At the DFT-PBEsol level, C diffusion along the coincidence interface of Cu(111) with bcc Ta(110) (commensurate 14:10 supercell, rotated 10.2°, with Ta strained 3.1%/-2.7%) (remark: the same calculation in r2SCAN missed its lab check; an idealized interface) shows a relative stability of substitutional C (energy above the lowest-energy C state there) of 0.43 eV.
At the hybrid DFT (HSE06) level, the complex formed by a W-on-Hf substitution and an Al-on-Zr substitution (W_{Hf}–Al_{Zr}) in HZO (No. 7) (polar orthorhombic phase, Hf and Zr in alternate (001) planes, charge -2, spin 3/2, about C1 symmetry, nucleus: O with 1 Al at 1.87 Å, 1 W at 2.09 Å and 1 Zr at 2.15 Å, 2.09 Å from the atom with the most spin) shows a ¹⁷O hyperfine coupling (A_xx + A_yy + A_zz)/3 of -4.27 MHz, a ¹⁷O dipolar hyperfine coupling T (A∥ = a_iso + 2T) of 3.03 MHz, a ¹⁷O quadrupole coupling constant of 3.37 MHz, an EFG asymmetry (V_xx − V_yy)/V_zz of 0.76, an atomic spin population (Voronoi partitioning) of 0.120 electrons and a s contribution to the site's PAW-sphere spin magnetisation of 0.001 electrons.
According to r2SCAN on r2SCAN+rVV10 geometries, 2H-MoSe2 (P63/mmc) substitutionally doped with chlorine to 3.2×10²⁰ cm⁻³ (1% of the selenium sites) (bulk layered, fixed cell of the undoped crystal (r2SCAN+rVV10), periodic neutral dopants, 3m site, SOC excluded) (remark: not checked against measurements; another form is close in energy, and other methods may prefer it; one dopant per cell can't show mixed charge states) has a free-electron count per dopant of 1.
At the PBEsol ΔSCF on r2SCAN+rVV10 geometries level, a C atom (bonded to H and 2 C, and to Si of the surface) of intact adsorbed HfCp(NMe2)3 on bare (0001) face of beta-Si3N4 (0.67 nm⁻² coverage) (remark: its lab check passed, but had no case like this; the surface is metastable, as it has a lower form; partly dissociated, with a bond stretched by over 18%; at best metastable, as a reacted form is lower) shows a BE(C 1s) relative to E_vac of the surface prior to adsorption (single-line experimental calibration) of 290.03 eV.
According to r2SCAN+rVV10//rev-vdW-DF2, Hf(CH3O)(MeCp)2(CH3)(NH3) adsorbed on Hf/N-terminated HfN(100) (remark: the same calculation in rev-vdW-DF2 missed its lab check) has an E_f [Hf(s)/CH4(g)/H2O(g)/NH3(g)/H2(g) references] of 8.84 eV.
At the DFT (r2SCAN) level, P diffusion along the coincidence interface of Cu(111) with Ta-terminated WC-type TaN(0001) (matched at 4:3 surface cells, rotated by 30°, TaN strained by -0.6% and -0.6%) (remark: this method missed its lab check; an idealized interface; may depend on the cell's width) shows an activation energy difference relative to bulk diffusion, along the easiest direction of -0.69 eV and a lowest grain-boundary diffusion activation energy relative to bulk, including the segregation energy of -1.50 eV.
At the LAK on r2SCAN geometries level, an O atom (bonded to 4 In; 3.46 Å from the defect) at interstitial H (charge +1; as a hydroxyl; nearest metals In at 2.6 Å, In at 2.6 Å, In at 2.7 Å, Zn at 2.8 Å and Zn at 2.9 Å) in amorphous In-Zn oxide (In:Zn = 2:1) (remark: such values missed their lab check; a learned potential made the glass) shows a ¹⁷O quadrupolar coupling constant C_Q of 3.14 MHz.
According to DFT (r2SCAN), Os migration by the vacancy mechanism in Nb2N (P-31m) (on Nb's site, paired with a vacancy of Nb) has a Bader charge of Os in the lowest-energy configuration of -0.33 e, a local magnetic moment on Os in the most stable configuration of 0 Bohr magnetons, a ground-state relaxation volume of -7.2 Å^3 and a shortest Os-N distance in the lowest-energy state of 2.06 angstrom.
At the DFT (r2SCAN) level, an O atom (bonded to 2 In, 1 Ga and 1 Zn; 3.97 Å from the defect) at interstitial H (charge -1; as a hydroxyl; nearest metals Ga at 2.5 Å, Ga at 2.6 Å, Ga at 2.6 Å, In at 2.8 Å and In at 2.8 Å) in amorphous InGaZnO_x (In/Ga/Zn molar ratio 3/2/1) (remark: not checked against measurements; a learned potential made the glass; it may ionize in a larger cell; metals trap two of the electrons, and in HSE06 such forms are almost never as stable as charge +1; includes a lasting rearrangement of the glass; without the cell's charged background, about 0.2 eV higher per unit of positive charge; with the core hole its sign may differ) shows an initial-state O 1s binding energy relative to the average for oxygen in the defect-free film of 0.20 eV and an initial-state O 1s core-level shift (CLS) from the same atom's binding energy in the pristine structure of 0.22 eV.
At the CCSD(T)//ωB97X-D3(BJ) level, the gas-phase dissociative electron attachment e⁻ + BMe3(OMe2) → BMe2(OMe2) + CH3⁻ (remark: not checked against measurements) shows a 0 K thermochemical threshold energy of 4.16 eV.
According to LAK with a full core hole on r2SCAN geometries, an O atom (neighbours Zn at 1.96 Å (which has 4 O), Zn at 1.98 Å (4 O), In at 2.14 Å (5 O), In at 2.46 Å (5 O); 3.73 Å from the defect) at an O vacancy (charge +2; the missing O was bonded to 5 Zn; nearest metals Zn at 2.0 Å, Zn at 2.1 Å, Zn at 2.1 Å, Zn at 2.5 Å and Zn at 2.5 Å) in a-In-Zn-O (cation ratio In:Zn = 1:2) (1 eV smearing, energy calibration from the experimental ZnO peak position) (remark: such values missed their lab check; a learned potential made the glass; includes a lasting rearrangement of the glass) has a leading-edge position of the O K-edge XAS at σ_abs = 0.25 Mb of 531.46 eV, an O K-edge XAS centroid (528–548 eV) of 538.07 eV, an energy of the 1st of 2 peaks in the oxygen K-edge X-ray absorption spectrum of 532.8 eV and an E_peak (O K-edge XAS, 2nd of 2 peaks) of 538.0 eV.
According to r2SCAN with half a core hole, an O atom (neighbours Ga at 1.83 Å (which has 4 O), Ga at 1.93 Å (4 O), Ga at 2.13 Å (5 O), Zn at 2.24 Å (4 O)) in a-Ga-Zn-O (cation ratio Ga:Zn = 5:1) (quenched, defect-free, sample ID 1, 1 eV broadening applied, energy calibrant: measured ZnO peak) (remark: not checked against measurements; a learned potential made the glass) has an O K-edge absorption intensity at the top of peak 1 of 3 (as a cross section) of 1.56 Mb, an oxygen K-edge photoabsorption cross section at peak 2 of 3 of 0.83 Mb and a peak absorption cross section σ_peak at the oxygen K edge (3rd peak out of 3) of 0.60 Mb.